Calculated properties

compound; space group; case; method; remark; defect formation energy [eV]
PbBPO₅ (lead borophosphate); P3₁21, no. 152; neutral P self-interstitial (Pᵢ), 24-atom cell, from the pure elements; hybrid DFT (HSE06); doubtful: it includes the strain energy of another functional's geometry; 4.61
Ag₄Zn₃; I4/mmm, no. 139; neutral vacant Ag site (VAg) (site 1 of 2), 35-atom cell, Zn-rich; hybrid DFT (HSE06); doubtful: it includes the strain energy of another functional's geometry; 0.36
Yb4Rh7As6; Im-3m; neutral Yb vacancy, 34-atom cell, from the pure elements; optPBE-vdW; doubtful: it includes the strain energy of another functional's geometry; 3.28
ordered Sn₀.₁Ge₀.₃Si₀.₆; Imm2, no. 44; neutral vacant Si site (VSi) (site 6 of 6), 30-atom cell, from the pure elements; DFT (r2SCAN); doubtful: a label or description may not fit the structure that was computed; 1.30
SrPb₃Te₄; Cmmm, no. 65; neutral vacant Sr site (VSr), 32-atom cell, from the pure elements; r2SCAN+rVV10; doubtful: it includes the strain energy of another functional's geometry; 5.80
In₃Ga₄P₇; R3m, no. 160; neutral P-on-Ga antisite (PGa) (site 1 of 4), 42-atom cell, from the pure elements; MS0; doubtful: it includes the strain energy of another functional's geometry; 3.16
Ga₅AlP₃Sb₃; Pmm2, no. 25; neutral Al-on-P antisite (AlP) (site 3 of 3), 24-atom cell, from the pure elements; DFT (PBEsol); -; 2.83
hcp cadmium; -; neutral interstitial C atom (Cᵢ), 36-atom cell, from the pure elements; DFT (LDA); doubtful: it includes the strain energy of another functional's geometry; 4.14